Computed values

## CoLa₂SrO₆ [Cmcm]
r2SCAN+U results
density ρ: 5.53 g/cc
ΔE vs. competing phases: 42 meV atom⁻¹

## C₁₆TeS₂ [P1̄]
r2SCAN+rVV10 results
V/N: 12.1 Å3/atom

## MnFe₂Ge (100) [P4/mmm]
DFT (r2SCAN) results
surface energy γ: 1.93 J/m2

## Tl2In2Se3 [P21/c]
a learned potential, Reuss's bound at 300 K, on a structure that the potential relaxed and DFT didn't results
MLIP-predicted bulk modulus (Reuss average) at room temperature: 28.1 GPa

## RuTi₂O₆ [P4₂/mnm]
DFT (r2SCAN) results
density ρ: 5.13 g/cc
ΔE vs. competing phases: 58 meV atom⁻¹
cohesive energy of the solid: 6.19 eV atom⁻¹

## CaCl₂O₈ [P3̄]
diffusion Monte Carlo on cohesion (with LDA's fixed nodes) results
E_coh (DMC): 2.96 eV atom⁻¹

## HfSc₂S₅ [C2/m]
r2SCAN+rVV10 results
heat of formation: -2.04 eV atom⁻¹

## ZrSi2N4 [P31]
DFT (r2SCAN) results
V/N: 12.1 Å3/atom

## InPtY (110) [Pnma]
DFT (r2SCAN) results
surface energy γ: 1.19 J/m2

## NiYBaO₄ [Pnma]
hybrid DFT (HSE06) results
theoretical Eg: 2.14 eV

## CoZnSr₂O₄ [P2₁/m]
r2SCAN+U results
V/N: 13.7 Å3/atom

## Al₂IrMn [P4/mmm]
DFT (r2SCAN) results
density ρ: 9.21 g/cc
ΔE vs. competing phases: 91 meV atom⁻¹
cohesive energy of the solid: 5.04 eV atom⁻¹
electronic density of states at the Fermi level N(EF): 0.34 per eV per atom

## SnNiY₂Se₆ [C2/m]
r2SCAN+rVV10 results
density ρ: 6.11 g/cc
ΔE vs. competing phases: 63 meV atom⁻¹
cohesive energy of the solid: 4.57 eV atom⁻¹

## LaRhB [Amm2]
DFT (r2SCAN) results
heat of formation: -0.70 eV atom⁻¹

## Cr₂Ho₂O₇ [I4₁/a]
r2SCAN+U results
remark: 4f moments left out
net magnetization: 0.36 μB/atom

## V9Os3Ir2B22 [P-6m2], no spin
DFT (r2SCAN) results
V/N: 8.7 Å3/atom

## Rh₅NiMg₂Si₂ (210) [P4/mbm]
DFT (PBEsol) results
surface energy γ: 1.89 J/m2

## WCuNO₆ [P1̄]
r2SCAN+rVV10 results
V/N: 11.9 Å3/atom

## Al₂AgCr [P4mm]
DFT (r2SCAN) results
V/N: 15.5 Å3/atom

## Co₃C₂ [P3̄m1]
DFT (r2SCAN) results
density ρ: 5.73 g/cc
ΔE vs. competing phases: 306 meV atom⁻¹
cohesive energy of the solid: 5.58 eV atom⁻¹
electronic density of states at the Fermi level N(EF): 0.54 per eV per atom

## Zn₂OS [R3m]
r2SCAN+rVV10 results
density ρ: 4.85 g/cc
ΔE vs. competing phases: 157 meV atom⁻¹
cohesive energy of the solid: 3.49 eV atom⁻¹

## In₅Rh₂Co₈Ti₅ [I4/mmm]
DFT (r2SCAN) results
compression modulus: 157 GPa

## CrTiGe [I4/mmm]
DFT (r2SCAN) results
compression modulus: 122 GPa

## IrSr₂O₅ [Pnma]
DFT (r2SCAN) results
energy lowering from the most stable collinear to a spiral spin structure: 2.3 meV per magnetic atom
pitch length of the magnetic spiral: 20 Å
deviation from collinearity of the nearest mutually rotated spins in the spin spiral: 49 degrees
turn angle per unit length of the magnetic spiral: 177 ° per nm